At the LAK on r²SCAN geometries level, an In atom (bonded to 5 O; 3.19 Å from the defect) at an O vacancy (charge +2; the missing O was bonded to 4 In; nearest metals In at 2.3 Å, In at 2.3 Å, In at 2.5 Å, In at 3.0 Å and In at 3.2 Å) in non-crystalline In-Ga oxide of metal composition In:Ga = 3:1 (remark: such values missed their lab check, which had only other elements; a learned potential made the glass; includes a lasting rearrangement of the glass; the sign means little, as η is near 1) shows an indium-115 quadrupolar coupling C_Q of 198 MHz. According to HSE06, orthorhombic Lu3 Ru1 (Pnma, orthorhombic) (r2SCAN-optimized geometry with lattice parameters c < a < b) has a resistivity–mean free path product for transport along a, constant-λ approximation of 56.6 ×10⁻¹⁶ Ω m², a resistivity–mean free path product for transport along b, constant-λ approximation of 27.6 ×10⁻¹⁶ Ω m², a ρ₀λ product along c (constant mean free path approximation) of 48.7 ×10⁻¹⁶ Ω m² and a resistivity times electron mean free path (same λ for all states, from the directional mean of the conductivity) of 40.3 ×10⁻¹⁶ Ω m². According to HSE06-D3(BJ)//r²SCAN+rVV10, the reaction Ru(dmbd)(CO)3 → Ru(dmbd)(CO)2* + CO (Ru(dmbd)(CO)3 = tricarbonyl(2,3-dimethylbutadiene)ruthenium) on amorphous Al2O3 with 7.2×10¹⁴ OH/cm² (1.11 nm² periodic slab model) (remark: r2SCAN+rVV10 missed its lab check on barriers; one patch of a glass that a learned potential made; the slab has a lower form) has an ETS − EIS, with the adsorbed state as initial state (IS) of 1.63 eV and a TS energy relative to separated reactants of 0.59 eV. According to ωB97M-V//r²SCAN+rVV10, bis(tert-butylimido)bis(dimethylamido)molybdenum adsorbed on a full inhibitor layer of trimethoxy(propyl)silane (bound by Si(nPr)(OMe)3 + H* → SiC5H13O2* + CH4O; 2.8 per nm²), less one molecule per cell, on amorphous SiO2 with 4.1×10¹⁴ OH/cm² (1.45 nm² periodic slab model) (remark: not checked against measurements; one patch of a glass that a learned potential made; the slab has a lower form) has a ΔE_ads for the molecularly adsorbed state (negative = stable) of -1.09 eV. According to CCSD(T)//ωB97X-D3(BJ), the gas-phase ion-pair formation e⁻ + NHEt → C2H5⁺ + NH⁻ + e⁻ (parent molecule: ethylaminyl radical) (remark: not checked against measurements) has a thermodynamic threshold energy at 0 K of 11.08 eV. According to RPBE ΔSCF on r²SCAN+rVV10 geometries, a Cl atom (bonded to Si, and to Ti of the surface; Cl-Si 2.39 Å, Cl-surface Ti 2.50 Å; one of 2 alike) of intact adsorbed Si(nPr)Cl3 on pristine TiN (100) facet (adsorbate coverage of 0.86 per nm²) (remark: not checked against measurements; at best metastable, as a reacted form is lower; a bond of the surface opens) has a core-level Cl 2p3/2 binding-energy shift (relative to Cl bonded to Si in gaseous Si(nPr)Cl3, after adding the adsorbate-free surface's work function) of -4.06 eV. According to LAK + Landauer transport, B at the Σ3 (110) twist grain boundary in bcc Mo (interstitial, 4.75 solute atoms per nm²) (remark: the same calculation in r2SCAN missed its lab check on pure metals' clean boundaries; may not be converged) has a solute-induced increase in specific grain boundary resistance of 0.229 fΩ m², a Sharvin-corrected specific resistance of 1.02 fΩ m², a ⟨R⟩, average electron reflection probability of 53.2 % and a Landauer conductance per unit cross-sectional area of 0.5208 ×10¹⁵ S/m². At the one-shot HSE06 on r²SCAN+rVV10 orbitals and geometries level, a free-standing (001) film of 9 cation layers cut from rutile (P42/mnm) GeO2 (bare) (remark: not checked against measurements; the k-mesh can miss a band edge) shows an electron affinity E_vac − EC (bulk EC, avg. of both faces) of 4.33 eV.